LDA gives ZrHf2S [Cmcm] a density of states within about 0.4 eV of the Fermi energy of 0.635 states/eV per atom.